Σ3 (111)[1-10] symmetric tilt grain boundary in rock-salt TiC by r²SCAN -> minimum C–C separation 2.54 angstrom, min. C-Ti interatomic distance, d_min 2.15 angstrom, minimum Ti–Ti separation 3.05 angstrom
Σ7 (41-50) twin boundary in WC-type WC by r²SCAN -> minimum C–C separation 1.47 angstrom, min. C-W interatomic distance, d_min 2.13 angstrom, minimum W–W separation 2.41 angstrom
carbon (C) (Fd-3m, cubic), under uniaxial tension along [100], all other stress components relaxed by r²SCAN -> d_min(C–C) at peak stress (neighbor pairs of the unstrained lattice) 1.78 angstrom, length of the longest original C–C bond at the stress maximum 1.78 angstrom
the Σ83 (735)[11-2] symmetric tilt grain boundary in rock-salt TaC by r²SCAN -> minimum C–C separation 1.56 angstrom, min. C-Ta interatomic distance, d_min 2.07 angstrom, minimum Ta–Ta separation 2.71 angstrom